DFT results

CsSrHg4 [P6/mmm]
functional: anisotropic Eliashberg theory in PBEsol
T_c obtained by solving the anisotropic Eliashberg equations: 0.9 K